Calculated properties

ZrHfO4 in Pc, complex of a scandium-on-hafnium substitution and a tungsten-on-hafnium substitution (Sc_Hf–W_Hf), polar orthorhombic phase, Hf and Zr in alternate (001) planes, charge 0, spin 1/2, about C1 symmetry, nucleus: Sc with 7 O at 2.06 to 2.49 Å, part of the defect, 3.57 Å from the atom with the most spin by r²SCAN on HSE06 geometries (remark: transition-metal guests' couplings missed their lab check) → Fermi contact hyperfine coupling of ⁴⁵Sc -0.39 MHz, ⁴⁵Sc dipolar hyperfine coupling constant T (A∥ = a_iso + 2T) 0.36 MHz